Computed values

We ran r2SCAN on NaTb(SO4)2·H2O in P3121 and found that its mean Bader charge (Na) is 0.91 e, its mean Bader charge (Tb) is 2.35 e, its mean Bader charge (H) is 0.63 e, its mean Bader charge (S) is 4.10 e and its mean Bader charge (O) is -1.41 e.